Computed values

WSSe, free-standing 2D crystal, with -1% equibiaxial strain applied in the sheet plane by DFT-LDA (remark: doubtful) => ionisation energy 5.30 eV
dicopper tin trisulfide(0 1 0) surface (space group Cc), 5.7-Å-thick slab by DFT (r2SCAN) (remark: doubtful: it includes the strain energy of another functional's geometry) => surface energy γ 0.49 J/m^2
Sr2HfSnO6(1 0 0) surface (space group I4/m), 11.4-Å-thick slab by DFT (PBE) (remark: doubtful: it includes the strain energy of another functional's geometry) => surface energy γ 1.16 J/m^2
ZrSn3Se8 (space group P-3m1), free-standing 2D crystal, 1 monolayer by PBE+D3(BJ) => electron affinity (EA) 5.70 eV
YInScAlN4 (space group Cm) by HSEsol => computed Eg^dir 2.963 eV
ordered Sn0.125Si0.875C (space group P3m1), substitutional In impurity at the Si site (site 5 of 7), doped with 14.3% indium by DFT (r2SCAN) (remark: doubtful) => total spin moment ms of the cell 0.286 μB, largest single-site spin moment (m_max) 0.169 μB
BaSrH3NO6 (space group P-6) by MACE-MPA-0 (machine-learned potential) => Voigt–Reuss–Hill shear modulus 20.38 GPa, Young's modulus (Voigt–Reuss–Hill average) 53.60 GPa, largest normal-mode wavenumber at the simulation cell's Brillouin-zone center 3645 1/cm, Poisson's ratio from the Hill-averaged bulk and shear moduli 0.315, speed of sound (longitudinal, polycrystalline) 4.548 km/s, transverse elastic wave velocity in the polycrystal 2.364 km/s
Ga3Sb2P(0 1 0) surface (space group Imm2), 6.2-Å-thick slab by PBE+D3(BJ) => surface energy γ 0.74 J/m^2